Q: What does optB88-vdW give for Bi_Hf in monoclinic ordered Hf₀.₅Ti₀.₅Te₂ (P2/m) (1 out of 4)?
A: The density of states within about 0.4 eV of the Fermi level is 0.346 states/eV per atom.

Q: What does DFT-LDA give for neutral V_Te (site 3 of 5) in monoclinic Cu₄GaTe₅ (Cm) (periodic cell with 30 atoms)?
A: The density of states within about 0.4 eV of the Fermi level is 0.573 states/eV per atom.

Task: estimate the GGA-PBEsol result for tetragonal TiRh₂Pd (P4/mmm).
Answer: density of states within about 0.4 eV of the Fermi level 0.803 states/eV per atom

Task: estimate the HSE result for a neutral Ga-on-Pt antisite (site 3 of 4) in Hf2Pt9Ga (P4/mmm) (24-atom cell).
Answer: density of states within about 0.4 eV of the Fermi level 0.238 states/eV per atom